crystal & symmetry & method & calculated minimum direct band gap [eV] & calculated fundamental gap including spin–orbit effects [eV] \\
\hline
F4RbRh & I4/mcm & HSE06 & 2.76 & 2.69 \\